Computed values

Within RPBE on r2SCAN geometries, an extra Mo atom in amorphous Ru70Ta30 (relaxed from the largest voids, mean over sites) (remark: the same calculation in r2SCAN missed its lab check; a learned potential made the glass; a lower path may be missing; single hops understate the barrier to diffusion) is found to have a barrier of the easiest single hop of 1.83 eV. an added Ir atom in a-TiSi (atom relaxed after insertion at the largest voids, unweighted mean over sites) was studied in PBEsol on r2SCAN geometries (remark: the same calculation in r2SCAN missed its lab check; a learned potential made the glass; single hops understate the barrier to diffusion), where its barrier of the easiest single hop equals 1.76 eV and its solution energy at the easiest hop's saddle (against bulk Ir) equals 0.48 eV. an extra Pt atom in amorphous W2N (relaxed from the largest voids, mean over sites) was studied in DFT-r2SCAN (remark: this method missed its lab check; a learned potential made the glass; some hops end in hardly any well; single hops understate the barrier to diffusion), where its barrier of the easiest single hop equals 2.32 eV and its solution energy at the easiest hop's saddle (against bulk Pt) equals 2.39 eV. Within RPBE on r2SCAN geometries, an added Cu atom in a-Ti37Al27C36 (atom relaxed after insertion at the largest voids, unweighted mean over sites) (remark: the same calculation in r2SCAN missed its lab check; a learned potential made the glass; other atoms move most in some hops; single hops understate the barrier to diffusion) is found to have a barrier of the easiest single hop of 0.92 eV and a solution energy at the easiest hop's saddle (against bulk Cu) of 0.85 eV. an added Ir atom in a-Ru72B28 (atom relaxed after insertion at the largest voids, unweighted mean over sites) was studied in RPBE on r2SCAN geometries (remark: the same calculation in r2SCAN missed its lab check; a learned potential made the glass; single hops understate the barrier to diffusion), where its barrier of the easiest single hop equals 1.80 eV. an extra Al atom in amorphous Zr41Si11N48 (relaxed from the largest voids, mean over sites) was studied in DFT-r2SCAN (remark: this method missed its lab check; a learned potential made the glass; the glass settled further at some sites; single hops understate the barrier to diffusion), where its barrier of the easiest single hop equals 1.50 eV and its solution energy at the easiest hop's saddle (against bulk Al) equals 1.43 eV. an added Mo atom in a-Ti35Al15N50 (atom relaxed after insertion at the largest voids, unweighted mean over sites) was studied in RPBE on r2SCAN geometries (remark: the same calculation in r2SCAN missed its lab check; a learned potential made the glass; the electronic state varies in some hops; single hops understate the barrier to diffusion), where its barrier of the easiest single hop equals 1.85 eV and its solution energy at the easiest hop's saddle (against bulk Mo) equals 3.30 eV. an added Sn atom in a-Ta50Si20N30 (atom relaxed after insertion at the largest voids, unweighted mean over sites) was studied in DFT-r2SCAN (remark: this method missed its lab check; a learned potential made the glass; single hops understate the barrier to diffusion), where its barrier of the easiest single hop equals 1.88 eV and its solution energy at the easiest hop's saddle (against bulk Sn) equals 3.60 eV. an added Rh atom in a-W2C (atom relaxed after insertion at the largest voids, unweighted mean over sites) was studied in DFT-r2SCAN (remark: this method missed its lab check; a learned potential made the glass; the glass settled further at some sites; other atoms move most in some hops; single hops understate the barrier to diffusion), where its barrier of the easiest single hop equals 2.23 eV and its solution energy at the easiest hop's saddle (against bulk Rh) equals 2.61 eV. an added Si atom in a-Ta50N32O18 (atom relaxed after insertion at the largest voids, unweighted mean over sites) was studied in DFT-r2SCAN (remark: this method missed its lab check; a learned potential made the glass; the glass settled further at some sites; single hops understate the barrier to diffusion), where its barrier of the easiest single hop equals 1.32 eV and its solution energy at the easiest hop's saddle (against bulk Si) equals 1.87 eV. an added Mo atom in a-ZrB2 (atom relaxed after insertion at the largest voids, unweighted mean over sites) was studied in RPBE on r2SCAN geometries (remark: the same calculation in r2SCAN missed its lab check; a learned potential made the glass; some hops end in hardly any well; single hops understate the barrier to diffusion), where its barrier of the easiest single hop equals 2.58 eV and its solution energy at the easiest hop's saddle (against bulk Mo) equals 2.82 eV. Within DFT-r2SCAN, an added Bi atom in a-Pd78Cu6Si16 (atom relaxed after insertion at the largest voids, unweighted mean over sites) (remark: this method missed its lab check; a learned potential made the glass; single hops understate the barrier to diffusion) is found to have a barrier of the easiest single hop of 0.98 eV. an extra Al atom in amorphous Ni50Zr50 (relaxed from the largest voids, mean over sites) was studied in DFT-r2SCAN (remark: this method missed its lab check; a learned potential made the glass; single hops understate the barrier to diffusion), where its barrier of the easiest single hop equals 1.02 eV. an extra Ru atom in amorphous W36Si14N50 (relaxed from the largest voids, mean over sites) was studied in DFT-r2SCAN (remark: this method missed its lab check; a learned potential made the glass; the glass settled further at some sites; single hops understate the barrier to diffusion), where its barrier of the easiest single hop equals 1.05 eV and its solution energy at the easiest hop's saddle (against bulk Ru) equals 1.90 eV. Within DFT-r2SCAN, an added Mo atom in a-Cu50Zr50 (atom relaxed after insertion at the largest voids, unweighted mean over sites) (remark: this method missed its lab check; a learned potential made the glass; single hops understate the barrier to diffusion) is found to have a barrier of the easiest single hop of 0.96 eV. Within DFT-r2SCAN, an added Li atom in a-Ta4N5 (atom relaxed after insertion at the largest voids, unweighted mean over sites) (remark: this method missed its lab check; a learned potential made the glass; the glass settled further at some sites; single hops understate the barrier to diffusion) is found to have a barrier of the easiest single hop of 1.09 eV and a solution energy at the easiest hop's saddle (against bulk Li) of 0.10 eV. an extra Ru atom in amorphous Ta50C25N25 (relaxed from the largest voids, mean over sites) was studied in DFT-r2SCAN (remark: this method missed its lab check; a learned potential made the glass; the glass settled further at some sites; single hops understate the barrier to diffusion), where its barrier of the easiest single hop equals 1.99 eV and its solution energy at the easiest hop's saddle (against bulk Ru) equals 2.37 eV. an added Al atom in a-Zr61Ni39 (atom relaxed after insertion at the largest voids, unweighted mean over sites) was studied in DFT-r2SCAN (remark: this method missed its lab check; a learned potential made the glass; other atoms move most in some hops; single hops understate the barrier to diffusion), where its barrier of the easiest single hop equals 0.88 eV. Within RPBE on r2SCAN geometries, an added Ti atom in a-W36Si14N50 (atom relaxed after insertion at the largest voids, unweighted mean over sites) (remark: the same calculation in r2SCAN missed its lab check; a learned potential made the glass; some hops don't start from their lowest state; the glass settled further at some sites; other atoms move most in some hops; single hops understate the barrier to diffusion) is found to have a barrier of the easiest single hop of 1.32 eV and a solution energy at the easiest hop's saddle (against bulk Ti) of -0.48 eV. Within DFT-r2SCAN, an extra Al atom in amorphous Ta50N32O18 (relaxed from the largest voids, mean over sites) (remark: this method missed its lab check; a learned potential made the glass; the glass settled further at some sites; single hops understate the barrier to diffusion) is found to have a barrier of the easiest single hop of 1.00 eV and a solution energy at the easiest hop's saddle (against bulk Al) of 0.79 eV. Within DFT-r2SCAN, an extra Au atom in amorphous W2N (relaxed from the largest voids, mean over sites) (remark: this method missed its lab check; a learned potential made the glass; other atoms move most in some hops; the glass settled further at some sites; single hops understate the barrier to diffusion) is found to have a barrier of the easiest single hop of 2.42 eV and a solution energy at the easiest hop's saddle (against bulk Au) of 2.76 eV. an added Ru atom in a-ZrB2 (atom relaxed after insertion at the largest voids, unweighted mean over sites) was studied in DFT-r2SCAN (remark: this method missed its lab check; a learned potential made the glass; some hops end in hardly any well; single hops understate the barrier to diffusion), where its barrier of the easiest single hop equals 1.87 eV and its solution energy at the easiest hop's saddle (against bulk Ru) equals 1.60 eV. an extra Cu atom in amorphous Ni55W45 (relaxed from the largest voids, mean over sites) was studied in PBEsol on r2SCAN geometries (remark: the same calculation in r2SCAN missed its lab check; a learned potential made the glass; single hops understate the barrier to diffusion), where its barrier of the easiest single hop equals 1.82 eV. Within PBEsol on r2SCAN geometries, an added Re atom in a-Ru50Ta50 (atom relaxed after insertion at the largest voids, unweighted mean over sites) (remark: the same calculation in r2SCAN missed its lab check; a learned potential made the glass; single hops understate the barrier to diffusion) is found to have a barrier of the easiest single hop of 1.48 eV. Within RPBE on r2SCAN geometries, an added Ir atom in a-Ni60Nb40 (atom relaxed after insertion at the largest voids, unweighted mean over sites) (remark: the same calculation in r2SCAN missed its lab check; a learned potential made the glass; single hops understate the barrier to diffusion) is found to have a barrier of the easiest single hop of 1.41 eV. an extra Na atom in amorphous W2N (relaxed from the largest voids, mean over sites) was studied in DFT-r2SCAN (remark: this method missed its lab check; a learned potential made the glass; other atoms move most in some hops; single hops understate the barrier to diffusion), where its barrier of the easiest single hop equals 1.74 eV and its solution energy at the easiest hop's saddle (against bulk Na) equals 2.44 eV. an extra In atom in amorphous WN (relaxed from the largest voids, mean over sites) was studied in DFT-r2SCAN (remark: this method missed its lab check; a learned potential made the glass; the glass settled further at some sites; other atoms move most in some hops; single hops understate the barrier to diffusion), where its barrier of the easiest single hop equals 2.15 eV and its solution energy at the easiest hop's saddle (against bulk In) equals 4.06 eV. Within RPBE on r2SCAN geometries, an added Ag atom in a-Cu50Ta50 (atom relaxed after insertion at the largest voids, unweighted mean over sites) (remark: the same calculation in r2SCAN missed its lab check; a learned potential made the glass; single hops understate the barrier to diffusion) is found to have a barrier of the easiest single hop of 1.15 eV. an added Ir atom in a-TiB2 (atom relaxed after insertion at the largest voids, unweighted mean over sites) was studied in PBEsol on r2SCAN geometries (remark: the same calculation in r2SCAN missed its lab check; a learned potential made the glass; the glass settled further at some sites; some hops end in hardly any well; single hops understate the barrier to diffusion), where its barrier of the easiest single hop equals 2.15 eV and its solution energy at the easiest hop's saddle (against bulk Ir) equals 0.96 eV. an added Rh atom in a-Cu50Ta50 (atom relaxed after insertion at the largest voids, unweighted mean over sites) was studied in DFT-r2SCAN (remark: this method missed its lab check; a learned potential made the glass; single hops understate the barrier to diffusion), where its barrier of the easiest single hop equals 1.24 eV. an added Na atom in a-TiSi (atom relaxed after insertion at the largest voids, unweighted mean over sites) was studied in DFT-r2SCAN (remark: this method missed its lab check; a learned potential made the glass; single hops understate the barrier to diffusion), where its barrier of the easiest single hop equals 1.60 eV and its solution energy at the easiest hop's saddle (against bulk Na) equals 3.38 eV.